DFT results

Compound & Case & Theory & Remark & Result \\
\hline
P4/nmm LaOBr(001) on P-6m2 WN(10-10) & - & r2SCAN+rVV10 & this method missed its lab check & clamped-ion relative permittivity of the film in the thickness direction 4.27 \\
iridium(111)/Al$_{2}$SiO$_{5}$(001) interface & - & r2SCAN+rVV10 & this method failed a lab check: a work of adhesion's change between two substrates & work of separation 1.11 J/m^2; metal–substrate work of adhesion W$_{a}$ (not exceeding 2σ_metal) 1.11 J/m^2; θ$_{c}$ 128 degrees \\
tetragonal zirconia(001) deposited on molybdenum(100) & - & r2SCAN+rVV10 & this method missed its lab check & clamped-ion relative permittivity of the film in the thickness direction 4.69 \\
P-4m2 Ga2AsP(100) [zincblende (110)] on P-4m2 InGaP2(100) [zincblende (110)] & - & r2SCAN+rVV10 & not checked against measurements & band offset VBM(film) − VBM(substrate) 0.14 eV; band offset CBM(film) − CBM(substrate) 0.14 eV \\
Bi in place of Ge or Si at the interface of Ge on Si(110) & 1.59×10¹⁴ per cm² & r²SCAN & - & dopant energy on the Ge lattice site in the second Ge atomic layer from the interface, relative to the primary interface site 0.00 eV; total energy with the impurity replacing Ge in the interior of Ge minus that with it at the main interface site -0.02 eV \\
Fm-3m ZrN(100) on Fm-3m NaI(100) & - & r2SCAN+rVV10 & this method failed a lab check: work of separation & work of separation 0.38 J/m^2 \\
ruthenium/O-terminated diamond(001) interface & - & r2SCAN with HSE06 band edges & this method failed its lab check & barrier height Φ$_{Bn}$ 3.30 eV; barrier height Φ$_{Bp}$ 1.99 eV \\
strontium titanate (110) on a zinc aluminate (110) substrate & - & r2SCAN+rVV10 with HSE06 band edges & - & band offset VBM(film) − VBM(substrate) 0.39 eV; band offset CBM(film) − CBM(substrate) -2.31 eV \\
LaGa0.25Y0.75O3/LaScO3 on BaSn0.75Ti0.25O3(001) & - & a dielectric-dependent hybrid + SOC & this method failed a lab check: barrier for electrons & band offset CBM(second layer) − CBM(first layer) -0.310 eV \\
monolayer PdS2 on CoSi2(111) & - & r2SCAN+rVV10 & the sheet didn't stay whole & W$_{ad}$ (unrelaxed) 1.122 J/m^2; interlayer distance 2.30 Å; work function Φ of the contact 5.247 eV; vacuum level with the sheet relative to that without it -0.412 eV \\
gold(110) on top of LiTa$_{3}$O$_{8}$(110) & - & r2SCAN+rVV10 with HSE06 band edges & this method failed a lab check: a barrier's change between two metals on one substrate & barrier height Φ$_{Bn}$ 0.98 eV; barrier height Φ$_{Bp}$ 3.92 eV \\
rhombohedral molybdenum disulfide (0001) on a lithium fluoride (100) substrate & - & r2SCAN+rVV10 with HSE06 band edges & - & band offset VBM(film) − VBM(substrate) 3.62 eV; band offset CBM(film) − CBM(substrate) -6.82 eV \\
substitutional C on the Ge/Si site at the NiSi$_{0.5}$Ge$_{0.5}$(10-1)/Si$_{0.5}$Ge$_{0.5}$(111) interface & incorporated dose: 0.94x10^14 at/cm2 & r²SCAN & another sort of site lies lower; a nearly equal site gives another shift; an idealized interface; this method failed its lab check & interfacial segregation energy relative to bulk Si$_{0.5}$Ge$_{0.5}$ -0.46 eV; interfacial segregation energy relative to bulk NiSi$_{0.5}$Ge$_{0.5}$ -1.56 eV; electron barrier change due to interface doping, Φ$_{Bn}$(doped) − Φ$_{Bn}$(clean) 0.00 eV \\
a-SiO$_{2}$/largely crystalline HfO$_{2}$ with a mixed LaO_x–NaO_x layer (50% La, 50% Na) & - & r²SCAN & a learned potential made the glass & gate threshold voltage shift -1.167 V; additional thickness 2.212 Å; excess energy per cation over the crystalline oxide -0.895 eV \\
gold(001)/corundum-structured indium oxide (11−20) interface & - & r2SCAN+rVV10 & - & interfacial distance 1.96 Å \\
amorphous Ti0.7Sr0.3O1.24N0.31 on 4H-SiC & - & r2SCAN with hybrid band edges & a learned potential made the glass & hole injection barrier 1.35 eV \\
Zn$_{0.8125}$Mg$_{0.1875}$S$_{0.0625}$Se$_{0.9375}$/Ge$_{1-x}$Sn$_{x}$ (x = 0.0625) interface on a (110) GaAs substrate & - & HSE06 + SOC & this method failed a lab check: barrier for electrons & band offset CBM(second layer) − CBM(first layer) -0.197 eV \\
R-3m Bi2Se3(0001) on Pm-3m SrZrO3(100) & - & r2SCAN+rVV10 with HSE06 band edges & - & band offset VBM(film) − VBM(substrate) 0.38 eV \\
CuZn(110)/barium oxide (001) interface & - & r2SCAN+rVV10 & - & interfacial distance 2.76 Å \\
crystalline Ta3Sc on amorphous ZrO2 with 4.5 O/nm² between them & - & r2SCAN with HSE06 band edges & a learned potential made the glass; doubtful & barrier height Φ$_{Bp}$ 4.346 eV \\
titanium trialuminide (101) deposited on indium antimonide (110) & - & r2SCAN+rVV10 & - & shortest nearest-neighbor distance across the interface 2.66 Å; interfacial dipole energy 0.24 eV \\
platinum digermanide (010) deposited on BST50(110) [perovskite (100)] & - & r2SCAN+rVV10 & - & shortest nearest-neighbor distance across the interface 1.88 Å; interfacial dipole energy 0.80 eV \\
I41/a CaWO4(101) on R-3m LaCuO2(01-12) & - & r2SCAN+rVV10 & - & work of separation 1.08 J/m^2; shortest nearest-neighbor distance across the interface 2.25 Å; interfacial dipole energy -0.50 eV \\
interface between a-Nb$_{0.9}$B$_{0.1}$O$_{2.4}$ and 4H-SiC & - & r2SCAN with hybrid band edges & a learned potential made the glass; this method failed a lab check: barrier for electrons & electron injection barrier -0.113 eV \\
largely disordered AlCu on amorphous HfSiO4 with 4.5 O/nm² between them & - & r²SCAN & a learned potential made the glass & work function of the metal surface exposed by separating the interface 4.867 eV \\
magnesium silicon arsenide (110) on a magnesium germanium arsenide (110) substrate & - & r2SCAN+rVV10 & not checked against measurements & band offset VBM(film) − VBM(substrate) -0.20 eV; band offset CBM(film) − CBM(substrate) 0.03 eV \\
interface between a-Pr$_{2}$Zr$_{2}$O$_{7}$ and 4H-SiC & - & r²SCAN & a learned potential made the glass & mass density of the insulator 5.967 g cm⁻³; insulator's high-frequency relative permittivity ε$_{∞}$ 4.306 \\
tetragonal molybdenum dioxide (100) deposited on tantalum oxynitride (100) & - & r2SCAN+rVV10 & - & shortest nearest-neighbor distance across the interface 2.02 Å; interfacial dipole energy 0.49 eV \\
Hg0.375Zn0.0625Cd0.5625Se/GaSb on GaSb(110) & - & HSE06 + SOC & this method failed a lab check: barrier for electrons & band offset CBM(second layer) − CBM(first layer) 1.039 eV \\
iron(110) deposited on lithium zinc nitride (110) & - & r2SCAN+rVV10 & this method failed a lab check: work of separation & work of separation 2.38 J/m^2 \\
Sb$_{2}$Te$_{2}$Se/hafnium diselenide heterobilayer & - & r2SCAN+rVV10 with HSE06 band edges & this method failed a lab check: barrier for holes & band offset VBM(bottom layer) − VBM(top layer) -0.594 eV \\
Pnma Na2S5(110) on F-43m BAs(110) & - & r2SCAN+rVV10 & - & work of separation 0.52 J/m^2; shortest nearest-neighbor distance across the interface 1.90 Å; interfacial dipole energy -0.89 eV \\